First-principles data

According to r2SCAN+rVV10 with HSE06 band edges, Fd-3m Si(100) on Pnnm RuP2(101) has a VBM of Si relative to RuP₂ of 0.286 eV and a CBM of Si relative to RuP₂ of 0.356 eV.

At the r²SCAN level, Nb2PS in Pmm2 (partner: Al(001)) shows a r2SCAN work of adhesion to Al(001) of 3.22 J/m².